δ-Sb$_2$Te, (0001) face, Sb termination above Sb and Sb and, on the other side, Te termination above Sb; r2SCAN+rVV10; average surface energy of the two slab faces 0.21 J m⁻²; average isotropic surface stress (positive = tensile) 0.7 N/m
monoclinic IrLa$_4$Se$_2$S (P2/m), (001) face, half a layer of La termination above La and IrS and, on the other side, half a layer of La termination above 2 Se; r2SCAN+rVV10; average surface energy of the two slab faces 1.28 J m⁻²; average isotropic surface stress (positive = tensile) -0.1 N/m
CdZnS2 (I-42d), (001) surface, ending in Cd (out of CdZn) over 2 S and, on the other side, ending in Zn (out of CdZn) over 2 S; r²SCAN; average surface energy of the two slab faces 0.69 J m⁻²; average isotropic surface stress (positive = tensile) -0.2 N/m
orthorhombic HgCu$_2$SiSe$_2$S$_2$ (Fmm2), (101) face, S termination above Cu$_2$HgSi and, on the other side, 2 Se termination above S; r²SCAN; average surface energy of the two slab faces 0.42 J m⁻²; average isotropic surface stress (positive = tensile) -0.1 N/m
C15 Rh$_2$Gd, (111) face, half a layer of Gd termination above Rh and, on the other side, half a layer of Gd termination above 3 Rh; r²SCAN; average surface energy of the two slab faces 1.87 J m⁻²; average isotropic surface stress (positive = tensile) 2.1 N/m
cubic La$_2$SrO$_4$ (Fd$\bar{3}$m), (100) face, half a layer of Sr termination above 2 O; r²SCAN; average surface energy of the two slab faces 0.80 J m⁻²; energy of filled surface states above the top of the valence band 0.50 eV; surface LUMO depth below the bulk conduction band minimum 0.52 eV; average isotropic surface stress (positive = tensile) 0.1 N/m
tetragonal Al$_8$Fe$_4$Zr (I4/mmm), (101) face, ZrFe$_2$Al$_2$ termination above Al and, on the other side, Al termination above Al and Fe$_2$Al$_2$; r²SCAN; average surface energy of the two slab faces 1.98 J m⁻²; average isotropic surface stress (positive = tensile) 0.8 N/m
monoclinic Cr$_4$La$_3$SrO$_{12}$ (Cm), (001) face, O termination above Cr$_2$O$_2$, O and La$_2$O$_2$ and, on the other side, SrLaO$_2$ termination above O, Cr$_2$O$_2$ and O; r²SCAN; average surface energy of the two slab faces 1.39 J m⁻²; average isotropic surface stress (positive = tensile) 1.9 N/m
trigonal Hf$_2$YN$_3$ (P$\bar{3}$m1), (10$\bar{1}$1) face, Y termination above N and, on the other side, N termination above Hf, N and Hf; r²SCAN; average surface energy of the two slab faces 1.96 J m⁻²; average isotropic surface stress (positive = tensile) 1.4 N/m
beta′-RuNb, (001) face, Nb termination above Ru and, on the other side, Ru termination above Nb; r²SCAN; average surface energy of the two slab faces 2.52 J m⁻²; average isotropic surface stress (positive = tensile) 2.6 N/m
orthorhombic Zn$_4$PtPdLa$_2$ (Amm2), (102) face, La termination above La, Zn and Pt and, on the other side, Zn termination above PdZn; r²SCAN; average surface energy of the two slab faces 1.19 J m⁻²; average isotropic surface stress (positive = tensile) 1.0 N/m
Ti2AlC (R3m), (10-11) surface, ending in Ti over C and, on the other side, ending in Ti over Al; r²SCAN; average surface energy of the two slab faces 2.53 J m⁻²; average isotropic surface stress (positive = tensile) 0.6 N/m
α-pentatantalum trisilicide, (001) face, Si termination above 2 Ta and, on the other side, 2 Ta termination above TaSi$_2$; r²SCAN; average surface energy of the two slab faces 3.01 J m⁻²; average isotropic surface stress (positive = tensile) 1.3 N/m
B2 AuMg (Pm$\bar{3}$m), (100) face, Mg termination above Au and, on the other side, Au termination above Mg; r²SCAN; average surface energy of the two slab faces 1.24 J m⁻²; average isotropic surface stress (positive = tensile) 0.7 N/m
orthorhombic NiLaSi$_2$ (Cmcm), (010) face, half a layer of La termination above Ni and, on the other side, half a layer of La termination above Si; r²SCAN; average surface energy of the two slab faces 1.64 J m⁻²; average isotropic surface stress (positive = tensile) 0.8 N/m
MgZn2-type Tc$_2$Tb, (0001) face, Tc termination above Tb and, on the other side, Tb termination above 3 Tc; r²SCAN; average surface energy of the two slab faces 1.95 J m⁻²; average isotropic surface stress (positive = tensile) 2.8 N/m
ζ′-SnAu$_5$, (0001) face, Au$_2$Sn termination above 3 Au and, on the other side, 3 Au termination above Au$_2$Sn; r²SCAN; average surface energy of the two slab faces 0.74 J m⁻²; average isotropic surface stress (positive = tensile) 3.2 N/m
MgMn2O4 (Cm), (11-1) surface, ending in half a plane of Mg over Mn2O4 and, on the other side, ending in half a plane of Mg over 2 O; r2SCAN+U; average surface energy of the two slab faces 1.00 J m⁻²; surface LUMO depth below the bulk conduction band minimum 0.34 eV; average isotropic surface stress (positive = tensile) 2.6 N/m
Ca5Pt3 (I4/mcm), (110) surface, ending in Ca2Pt2 over 2 Ca and, on the other side, ending in 2 Ca over Pt; r²SCAN; average surface energy of the two slab faces 0.90 J m⁻²; average isotropic surface stress (positive = tensile) 0.0 N/m
rhombohedral Al$_3$Co$_2$Fe$_3$ (R3m), (0001) face, half a layer of Fe termination above Al, Co and Al and, on the other side, half a layer of Fe termination above Al, Co and Fe; r²SCAN; average surface energy of the two slab faces 2.16 J m⁻²; average isotropic surface stress (positive = tensile) 1.5 N/m
orthorhombic ordered Mg$_{0.25}$Cd$_{0.75}$Te (Amm2), (010) face, MgCdTe$_2$ termination above Cd$_2$Te$_2$ and, on the other side, Cd$_2$Te$_2$ termination above MgCdTe$_2$; r2SCAN+rVV10; average surface energy of the two slab faces 0.40 J m⁻²; average isotropic surface stress (positive = tensile) 0.3 N/m
monoclinic Nb$_5$TiC$_5$ (C2/m), (20$\bar{1}$) face, TiNb$_2$C$_3$ termination above Nb$_3$C$_2$ and, on the other side, Nb$_3$C$_2$ termination above TiNb$_2$C$_3$; r²SCAN; average surface energy of the two slab faces 1.93 J m⁻²; average isotropic surface stress (positive = tensile) 3.5 N/m
tetragonal CuMn$_3$Ca$_2$Ge$_4$ (P$\bar{4}$m2), (100) face, CaMnCuGe$_2$ termination above CaMn$_2$Ge$_2$ and, on the other side, CaMn$_2$Ge$_2$ termination above CaMnCuGe$_2$; r²SCAN; average surface energy of the two slab faces 1.30 J m⁻²; average isotropic surface stress (positive = tensile) 0.3 N/m
Ti2VAl3 (Cmmm), (110) surface, ending in half a plane of Al over V and, on the other side, ending in half a plane of Al over Ti, Al and Ti; r²SCAN; average surface energy of the two slab faces 2.06 J m⁻²; average isotropic surface stress (positive = tensile) 1.1 N/m
Ti3Pt4Bi2Sb2 (I-42m), (001) surface, ending in half a plane of Pt over Sb and, on the other side, ending in half a plane of Pt over TiBi2; r²SCAN; average surface energy of the two slab faces 1.39 J m⁻²; average isotropic surface stress (positive = tensile) 1.1 N/m
Ru7IrO16 (Immm), (011) surface, ending in half a plane of Ru over O, RuO2, O, Ru, O, RuO2, O, Ru, O and IrO2 and, on the other side, ending in half a plane of Ru over O, RuO2, O, Ru, O and IrO2; r²SCAN; average surface energy of the two slab faces 1.93 J m⁻²; average isotropic surface stress (positive = tensile) -0.3 N/m
HfCuSiAs (P4/nmm), (001) surface, ending in 2 Cu over As and, on the other side, ending in As over Hf; r²SCAN; average surface energy of the two slab faces 1.45 J m⁻²; average isotropic surface stress (positive = tensile) 1.8 N/m
tetragonal AuPt$_3$Sr$_2$Si$_4$ (P$\bar{4}$m2), (101) face, half a layer of Sr termination above AuSi and, on the other side, half a layer of Sr termination above PtSi; r²SCAN; average surface energy of the two slab faces 1.13 J m⁻²; average isotropic surface stress (positive = tensile) 1.4 N/m
tetragonal Au$_2$Er$_5$Sb (I4/mcm), (101) face, Er termination above Er and Er and, on the other side, Au termination above Er; r²SCAN; average surface energy of the two slab faces 1.30 J m⁻²; average isotropic surface stress (positive = tensile) 0.6 N/m
cubic Ag$_3$Pt (Pm$\bar{3}$m), (100) face, PtAg termination above 2 Ag and, on the other side, 2 Ag termination above PtAg; r²SCAN; average surface energy of the two slab faces 1.28 J m⁻²; average isotropic surface stress (positive = tensile) 1.6 N/m
AgZnGaTe3 (Cm), (20-1) surface, ending in Ag over Te and, on the other side, ending in Te over Zn; r2SCAN+rVV10; average surface energy of the two slab faces 0.50 J m⁻²; average isotropic surface stress (positive = tensile) 0.1 N/m
tetragonal PdIr$_3$Ba$_2$Sb$_4$ (P$\bar{4}$m2), (001) face, half a layer of Ba termination above Sb and, on the other side, half a layer of Ba termination above Ir; r²SCAN; average surface energy of the two slab faces 0.94 J m⁻²; average isotropic surface stress (positive = tensile) 0.4 N/m